Within PBEsol, a neutral vacancy on the gold sublattice (site 4 of 5) in PtAu15 (P-6m2) (simulation box of 32 atoms) is found to have a density of states within about 0.4 eV of the Fermi energy of 0.324 states/eV per atom.
Within r²SCAN, Ag2HgGeS2Te2 (Fmm2) is found to have a density of states within about 0.4 eV of the Fermi energy of 0.100 states/eV per atom.
Within MS-PBEl, Ir2Co5 (R-3m) is found to have a density of states within about 0.4 eV of the Fermi energy of 0.963 states/eV per atom, a spin polarisation near the Fermi level of -41.01 % and a maximum local spin moment of 1.938 Bohr magnetons.
A substitutional platinum impurity at the nickel site in MoNi2 (P6/mmm) (on 1 of 24 sublattice sites) was studied in HSEsol, where its density of states within about 0.4 eV of the Fermi energy equals 0.623 states/eV per atom.
Within PBEsol, a substitutional niobium impurity at the titanium site in delta′-Ti2N (dopant: Nb, 5%) is found to have a density of states within about 0.4 eV of the Fermi energy of 0.476 states/eV per atom.
RuRh4Al5 (P4/mmm) was studied in optB86b-vdW, where its density of states within about 0.4 eV of the Fermi energy equals 0.274 states/eV per atom.
Within TPSS, C15 ScIr2 (Fd-3m) is found to have a density of states within about 0.4 eV of the Fermi energy of 0.792 states/eV per atom.
Within HSE06, a substitutional zirconium impurity at the niobium site in Nb4O5 (P4_2/nmc) (on 1 of 16 sublattice sites) is found to have a density of states within about 0.4 eV of the Fermi energy of 0.187 states/eV per atom.
InAl5P3As3 (P3m1) was studied in rMGGAC, where its density of states within about 0.4 eV of the Fermi energy equals 0.162 states/eV per atom.
Mo2Ir3Pt3 (Pm) was studied in OFR2, where its density of states within about 0.4 eV of the Fermi energy equals 0.985 states/eV per atom and its MoIr3–MoPt3 mixing energy (P63/mmc endmembers as reference) equals 68.63 meV per atom.
Neutral phosphorus on the antimony site (site 1 of 3) in In3Ga3PSb5 (Pmm2) (simulation box of 24 atoms) was studied in HSE06, where its density of states within about 0.4 eV of the Fermi energy equals 0.030 states/eV per atom.
Within PBEsol, La6Hf2Sc (Immm) is found to have a density of states within about 0.4 eV of the Fermi energy of 1.439 states/eV per atom and a La2Sc–La2Hf mixing energy (Immm endmembers as reference) of -0.500 meV per atom.
Within HSE06, Y8As3Te4S (R-3m) is found to have a density of states within about 0.4 eV of the Fermi energy of 0.310 states/eV per atom, a GH of 46.69 GPa, a modulus of elasticity (Hill average) of 115.6 GPa, an elastic stiffness c11 of 134.2 GPa, an elastic stiffness c12 of 35.19 GPa and an elastic stiffness c13 of 50.94 GPa.
ordered Hf0.5Ti0.5Al2 (F-43m) was studied in PBEsol, where its density of states within about 0.4 eV of the Fermi energy equals 0.436 states/eV per atom.
Within WC, NbRu2Pt (P4/mmm) is found to have a density of states within about 0.4 eV of the Fermi energy of 0.793 states/eV per atom.
A substitutional molybdenum impurity at the germanium site in L12 Ni3Ge (on 1 of 8 sublattice sites) was studied in r²SCAN, where its density of states within about 0.4 eV of the Fermi energy equals 0.618 states/eV per atom.
A neutral vacancy on the copper sublattice in ScCu2Si2 (I4/mmm) (simulation box of 25 atoms) was studied in mBEEF, where its density of states within about 0.4 eV of the Fermi energy equals 0.253 states/eV per atom.
Within PBEsol, a substitutional titanium impurity at the tantalum site in Ta3Co (Pm-3n) (on 1 of 24 sublattice sites) is found to have a density of states within about 0.4 eV of the Fermi energy of 0.749 states/eV per atom.
A substitutional mercury impurity at the aluminum site (site 6 of 9) in Pt4Cu2Al9 (P3m1) (on 1 of 27 sublattice sites) was studied in OFR2, where its density of states within about 0.4 eV of the Fermi energy equals 0.200 states/eV per atom.
Within SCAN+rVV10, NbBSe (R-3m) (remark: doubtful) is found to have a density of states within about 0.4 eV of the Fermi energy of 0.180 states/eV per atom.
Within r²SCAN, a substitutional lead impurity at the silicon site in Pt2Si (I4/mmm) (on 1 of 8 sublattice sites) is found to have a density of states within about 0.4 eV of the Fermi energy of 0.257 states/eV per atom.
A substitutional lead impurity at the germanium site (site 2 of 4) in La2NiCuGe4 (C2) (on 1 of 16 sublattice sites) was studied in r²SCAN, where its density of states within about 0.4 eV of the Fermi energy equals 0.338 states/eV per atom.
Within optB88-vdW, Au substituting for Co (next to 5 Hf and 2 Zr) in Hf3ZrCo2 (Pmc21) (1 in 8) is found to have a density of states within about 0.4 eV of the Fermi energy of 0.774 states/eV per atom.
Al substituting for Si (site 5 of 5) in W3Si5C8 (Cm) (1 in 10) was studied in HSE12s, where its density of states within about 0.4 eV of the Fermi energy equals 0.123 states/eV per atom.